Simulation summary

At the r²SCAN level, HfZr2NbO8 (Amm2, #38) shows a cell volume per atom of 11 Å³/atom.

At the revTPSS level, AlB5N6 (P-62m, #189) shows a reciprocal of the direction-averaged inverse hole effective mass of 0.912 m0.